Crystal  Space group  Method  Result
Hf3TiO8  I-42m  r2SCAN+rVV10  volume 10.8 Å³ per atom
CaDyScSe4  P2/m  r2SCAN, Reuss's bound at 300 K  Reuss bulk modulus at 300 K by r2SCAN 46.0 GPa